Simulation summary

DFT (LDA) run on W₂NbS₂Se₂Te₂ (space group No. 156) (remark: doubtful: it includes the strain energy of another functional's geometry) finished: enthalpy of formation = -0.6 eV/atom